DFT results

Formula; Symmetry; Theory; Remark; Heat of formation [eV atom⁻¹]
SrCuBi; P-6m2; HSE06 hybrid DFT; -; -0.64
TaPd6Sn; P4/mmm; MACE-MPA-0 (machine-learned potential); -; -0.49
AgCu3Ga2; P3m1; r²SCAN-L; -; 0.06
TaNbC; Cm; mBEEF; -; -0.55
Rb2CaMgSb2; P-4m2; PET-OMat-S (machine-learned potential); -; -0.68
SrAu2Sn2; P21/m; PET-OMat-S (machine-learned potential); -; -0.58
NaCdGaTe3; Cm; GGA-PBEsol; -; -0.44
TaTiCN; P-6m2; GGA-PBEsol; -; -0.85
Pb2InTaO6; P4/mmm; GGA-PBEsol; -; -1.86
La4Au3Ge; Pmm2; TM; doubtful: it includes the strain energy of another functional's geometry; -0.73
Cu3Sc3SeS5; P31m; GGA-PBEsol; -; -1.08
NaSbSe2; R3m; HSE06 hybrid DFT; doubtful: it includes the strain energy of another functional's geometry; -0.64